Simulation summary

formula; space group; case; functional; result
monoclinic O2Zr; -; Mg_Zr–C_O complex, charge -2, on the O site with 3 Zr at 2.05 to 2.16 Å, atom: O with 2 Zr at 2.01 to 2.14 Å and 1 Mg at 2.06 Å, 2.1 Å from the defect; r2SCAN meta-GGA; "Bader charge of O (ground state) -1.35 e; change in the Bader charge of O (from the perfect crystal) -0.05 e"
alpha-Al2O3; R-3c; La on Al's site next to a vacancy of O, charge +2; r2SCAN meta-GGA; "Bader charge of O (one atom 1.7 Å from the defect's centre) -1.60 e; Bader charge of O (one atom 1.9 Å from the defect's centre) -1.67 e; Bader charge of Al (one atom 2.0 Å from the defect's centre) 2.49 e; Bader charge of O (one atom 2.2 Å from the defect's centre) -1.63 e; Bader charge of O (one atom 2.5 Å from the defect's centre) -1.64 e; Bader charge of O (one atom 2.6 Å from the defect's centre) -1.60 e"